DFT results

| Compound | System | Method | Remark | Result |
|---|---|---|---|---|
| transfer of one N(CH3)2 ligand from adsorbed Ti(N(CH3)2)(NH3) onto the N/Ti-terminated TiN(100) surface to leave adsorbed Ti(NH3) | - | RPBE//rev-vdW-DF2 | only an estimate, as no saddle converged; the top lies below the separated reactants or products | forward barrier Ea,fwd, referenced to the adsorbed reactant 0.99 eV |
| nitrogen incorporated in place of oxygen in an amorphous oxide of In, Ga and Zn in the atomic ratio 3:2:1 | site-averaged | HSE06 | a learned potential made the glass; not checked against measurements, and a related check on crystals missed; a single hole may be bound too weakly | E_CBM - E(+/0) 0.81 eV; E_CBM - E(0/-) 0.87 eV; E(+/0) - E_VBM 1.60 eV; E(0/-) - E_VBM 1.55 eV |
| the second transition state in the aqueous cleavage of the Si-N bond of Si(NHSiH3)(NH2)2-NHSiH3 (a cluster model of silicon nitride) by water (helped by H3PO4) | 3 further explicit waters, etchant at 1 mol/L, associative path; at this point: H transfer | B3LYP-D4/C-PCM | - | Si(central)–N(leaving) bond length 1.736 Å; imaginary frequency magnitude 947 1/cm |
| α-cristobalite SiO2(101) surface with a single-silanol density of 4.9 nm⁻² | reaction O-BCl2* + H2O → O-BCl(OH)* + HCl (co-reactant's ligand exchange; following O-H* + BCl3 → O-BCl2* + HCl; the grafted B is bonded to one O of the surface), slab model with a 1.63 nm² lateral cell | r2SCAN+rVV10 | - | R(B-O) in the transition-state geometry, new bond 1.42 Å; R(H-O) in the transition-state geometry, new bond 1.07 Å; R(H-Cl) in the transition-state geometry, new bond 1.77 Å; TS bond length of the shorter of the two O–H bonds that are cleaved 1.07 Å; TS bond length of the longer of the two O–H bonds that are cleaved 1.41 Å; d(B–Cl) at the TS (bond cleaved) 2.35 Å |